Compound; Space group; System; Theory; Remark; Result
wurtzite GaN; P63mc; Cd on Ga's site next to Zn on Ga's site, net spin 1 μB at charge -1 and 0 μB at charge -2, in a metastable form at charge -2; r2SCAN; "the pair isn't bound at some charges; such energies were too low in their lab check"; "Eem for electron capture at q = -1 (vertical, if radiative) 1.11 eV; vertical excitation energy from the defect level to the CBM, initial charge state -2 1.69 eV; Eem for hole capture at q = -2 (vertical, if radiative) 0.67 eV; E_opt (vertical), hole photoionization to the valence band from charge -1 1.25 eV"
monoclinic hafnium oxide; P2₁/c, No. 14; Se-on-O substitution (Se_O), charge -1, spin 1/2, on the O site with 3 Hf at a mean 2.08 Å, about C1 symmetry, nucleus: Hf with 7 O at 2.05 to 2.27 Å, 5.53 Å from the atom with the most spin; DD-PBE0 on HSE06 geometries; -; net spin within the atom's Voronoi cell 0.006 electrons
(111)-oriented Si slab with each top Si atom singly terminated by H; -; recoil ejection of H from the surface, H recoil of 3.886 eV, one trajectory, polar 25° from the outward normal, azimuth random among open directions, H outermost with 1 H-Si bond to the surface, 1.15 nm² cell, 0 K; r2SCAN molecular dynamics; -; "atomic-sphere magnetic moment of the H at t = 2.46 fs 0.00 Bohr magnetons; atomic-sphere magnetic moment of the H at t = 5.24 fs 0.00 Bohr magnetons; atomic-sphere magnetic moment of the H at t = 10.72 fs 0.34 Bohr magnetons; atomic-sphere magnetic moment of the H at t = 18.07 fs 0.37 Bohr magnetons; atomic-sphere magnetic moment of the H at t = 27.63 fs 0.38 Bohr magnetons"
non-crystalline In–Ga–Zn oxide with [In]:[Ga]:[Zn] = 10:1:1; -; "O atom (bonded to 3 In and 1 Zn; 3.02 Å from the defect) at an O vacancy with one H 3.3 Å away (charge -1; as H on metal; the missing O was bonded to 2 Ga and 1 Zn; the metals nearest to the vacant site are Ga at 1.6 Å, In at 2.0 Å, Ga at 2.2 Å, Zn at 3.3 Å and In at 3.7 Å)"; LAK on r2SCAN geometries; "such values missed their lab check; a learned potential made the glass; it may ionize in a larger cell; metals trap two of the electrons, and in HSE06 such forms are almost never as stable as charge +1; includes a lasting rearrangement of the glass"; oxygen-17 quadrupolar coupling C_Q -1.48 MHz
zinc-blende GaAs; F-43m; Ga on As's site next to S on As's site, charge -1, atom: Ga with 4 Ga at 2.35 to 2.37 Å, part of the defect; r2SCAN; -; "ground-state q_Bader(Ga) -0.04 e; change in Ga Bader charge relative to the perfect crystal -0.71 e"
amorphous In-Ga-Zn oxide (In:Ga:Zn = 4:1:1); -; "13 O atoms (those within 4 Å of the defect) at an O vacancy holding one H (charge +1; as H on metal; the missing O was bonded to 3 In; nearest metals In at 2.1 Å, In at 2.2 Å, In at 2.9 Å, In at 3.7 Å and In at 3.7 Å)"; r2SCAN; "not checked against measurements; a learned potential made the glass; without the cell's charged background, about 0.2 eV higher per unit of positive charge"; mean initial-state chemical shift in O 1s binding energy with respect to the same sites in the defect-free host 0.12 eV
Cd-Se bond breaking by OH⁻(aq) in CdSe modeled as a Cd(OH)(H₂O)₂-SeH cluster; -; 3 more waters included explicitly, 1 mol dm⁻³ etchant, proceeds by hydrolysis; B3LYP-D4/C-PCM; "this method missed its lab check; the metal has fewer neighbors than in many solids, so may react far more easily than its film; the metal may hold too few waters; ωB97M-V's barriers on metals are below measured ones"; ΔG(lower → upper point) at T = 25 °C using the barrier-determining pair from ωB97M-V 62.8 kJ mol⁻¹
the reaction N2H4* → 2 NH2* on Mo(321) precovered with 1.2 C6H6 per nm²; -; 1.67 nm² cell; r2SCAN+rVV10//rev-vdW-DF2; "the same calculation in rev-vdW-DF2 missed its lab check on clean surfaces' barriers; no saddle was found on the path"; "activation energy along the proposed path, from the adsorbed reactant 0.09 eV; proposed-path E_max relative to infinitely separated product adsorbates 3.88 eV"
bare Ni(111) substrate; -; ordered monolayer of the thiol C11H24OS (R-SH → RS* + ½ H2, R = 11-hydroxyundecyl), grafting density 3.85 molecules/nm², 1 per simulation cell; rev-vdW-DF2; "not checked against measurements; uncertain by about 0.2 μB"; coating-induced spin moment change of the ferromagnetic slab -0.3 μB per molecule
BP (F-43m) with 6.25% of the P atoms replaced by O (2.7×10²¹ cm⁻³); -; r2SCAN cell size and shape kept as before doping, periodically spaced neutral dopants, local point group 3m; r2SCAN; not checked against measurements; "average relative change in lattice parameter for an unconstrained cell -0.584 %; doping-induced linear strain coefficient β (ε = βN) -2.18 Å³; theoretical bandgap shift caused solely by the dopants' lattice strain -0.024 eV"
missing gallium atom with 2 added H near the interface of amorphous HfO₂ on amorphous InGa₃Zn₂O₈; -; 3.0 Å from interface 1 on the amorphous InGa₃Zn₂O₈ side; HISS; "one site in one model; the defect moves or rebonds away from this site; includes a wider rearrangement of the stack; a lower state of another sort isn't counted; the passivant doesn't stay bonded at the defect; an unsure charge correction; not checked against measurements"; total binding energy with respect to 2 isolated H atoms (positive = stable), Fermi level at the a-InGa₃Zn₂O₈ valence band edge 9.63 eV
3C-SiC (F-43m) with Pb on 1.56% of the C sites (7.6×10²⁰ cm⁻³); -; periodic array of neutral dopants, at the undoped r2SCAN lattice, no spin-orbit coupling; LAK on r2SCAN geometries; not checked against measurements; "valence-band shift ΔEv relative to the undoped crystal, aligned at the host cores -0.128 eV; retained spectral weight at the valence band maximum (VBM) 85 %; Pb-projected weight of the valence-band edge 1.0 %; host-core-aligned shift of the conduction band minimum (CBM) with doping -0.053 eV; unfolded spectral weight of the conduction band minimum 96 %; lead character of the conduction band edge 1.9 %"
BH* → B* + H* on Pt(111); -; -; harmonic transition-state theory on rev-vdW-DF2; this method missed its lab check on barriers; "lg(k_fwd/s⁻¹) at 200 °C 7.5; lg(k_fwd/s⁻¹) at 300 °C 8.5; lg(k_fwd/s⁻¹) at 400 °C 9.1; base-10 logarithm of the per-site reverse rate constant in s⁻¹ at 300 °C and unit coverages 10.4"
perovskite-phase BaTiO₃ with Ca occupying 4 of the Ba sites and Hf occupying 4 of the Ti sites in 8 formula units; -; single SQS, zero stress, space group P1; r2SCAN+rVV10; not checked against measurements; "fractional contribution of oxygen to the valence band edge 0.97; proportion of the conduction band edge derived from titanium states 0.84; proportion of the conduction band edge derived from hafnium states 0.07; proportion of the conduction band edge derived from oxygen states 0.07"
As vacancy near the As-terminated In₀.₅Ga₀.₅As(001)/Al₂O₃ interface; -; 9.7 Å into the In0.5Ga0.5As from interface 1, the upper As-terminated (001) face of In0.5Ga0.5As against Al2O3, at a site bonded to 2 Ga + 2 In, Fermi level at the VBM of In0.5Ga0.5As, against grey As; r2SCAN; "one site in one model; not converged with the cell's size; not checked against measurements"; defect formation energy in charge state -1 3.22 eV
deprotonation of [Zr(C₃H₂O₄)₂(H₂O)₄] in water to give [Zr(C₃H₂O₄)₂(OH)(H₂O)₂]⁻, H₂O and H⁺; -; ligand, in any protonation state: malonate; LC-ωPBE-D3(BJ)/SMD//B3LYP-D4 with no outer waters and a literature proton hydration energy; "the same calculation in ωB97M-V/SMD missed its lab check; the method's mean absolute error on like measurements is 4.1 log units"; pK_a at 25 °C -0.6